Computed values

| formula | space group | system | theory | remark | surface energy [J/m^2] |
|---|---|---|---|---|---|
| Nb3WMo8 | Immm | (001) surface, 14.2 Å film | HSEsol | doubtful: it includes the strain energy of another functional's geometry | 4.02 |
| hexagonal FeNi2 | P-62m | (10-10) slab, 17.6 Å thick | EAM (force field) | - | 1.51 |
| RuPt | R-3m | (11-20) surface, 8.1 Å film | MS-PBEl | doubtful: it includes the strain energy of another functional's geometry | 2.61 |
| tetragonal BaMgPt2Al | I-4m2 | (100) slab, 6.4 Å thick | DFT (PBEsol) | - | 1.03 |
| orthorhombic RuCo4Ni3 | Pmm2 | (110) slab, 8.1 Å thick | PET-OMat-S (machine-learned potential) | - | 2.05 |
| tetragonal HfNbAg | P4/nmm | (100) slab, 6.8 Å thick | r²SCAN+SOC | doubtful: it includes the strain energy of another functional's geometry | 2.12 |
| TiRh2Si | I4/mmm | (100) surface, 7.8 Å film | r²SCAN+SOC | doubtful: it includes the strain energy of another functional's geometry | 2.31 |
| hexagonal Sc6FeSe2 | P-62m | (10-10) slab, 19.0 Å thick | DFT (PBEsol) | - | 0.83 |
| trigonal SrCu2Se2 | P-3m1 | (11-20) slab, 8.2 Å thick | PET-OMat-S+D3(BJ) (machine-learned potential) | - | 0.70 |
| Mg3NiIn3Ge2 | P-62m | (10-10) surface, 6.3 Å film | DFT (r2SCAN) | - | 0.71 |
| tetragonal La2Ni2Ag | P4/mbm | (101) slab, 11.8 Å thick | HISS | doubtful: it includes the strain energy of another functional's geometry | 1.10 |
| VCoGe | Pnma | (100) surface, 8.9 Å film | r²SCAN+rVV10 | - | 2.42 |
| monoclinic CaZnP | C2/m | (001) slab, 12.5 Å thick | hybrid DFT (HSE06) | - | 0.52 |
| AgAl | P21/m | (001) surface, 6.6 Å film | DFT (PBEsol) | - | 1.02 |
| trigonal Ti6NO | P-31c | (10-10) slab, 8.9 Å thick | DFT (PBEsol) | - | 2.16 |
| Y3PSe2 | P-3m1 | (11-20) surface, 8.0 Å film | DFT (r2SCAN) | - | 1.22 |